{"formula": "wurtzite AlN", "sg": "P63mc", "case": "Be on Al's site next to Li on Al's site, charge -1, spin 1, about C1 symmetry, nucleus: Al with 4 N at 1.87 to 1.91 Å, 4.64 Å from the atom with the most spin", "xc": "HSE06 hybrid DFT", "quadrupole coupling eQVzz/h of ²⁷Al [MHz]": 5.03, "field-gradient asymmetry η": 0.43, "net spin on the atom (in its Voronoi cell) [electrons]": -0.003, "net s spin on the atom (in its PAW sphere) [electrons]": -0.003, "net p spin on the atom (in its PAW sphere) [electrons]": -0.005, "net d spin on the atom (in its PAW sphere) [electrons]": 0.003}